compound  case  functional  remark  transition level above valence band of Si0.75Ge0.25 (-1/-2) [eV]
near-interfacial silicon vacancy in a SiO2/Si0.75Ge0.25 heterostructure ((110) orientation, Si0.75Ge0.25 strained in plane to match silicon)  2.9 Å from interface 1 on the Si0.75Ge0.25 side, at a site with 2 Ge and 2 Si nearest neighbours  HISS  one site in one model; a metastable level in HSE06; the carrier is trapped on other atoms nearby; the same calculation in HSE06 missed its lab check  1.11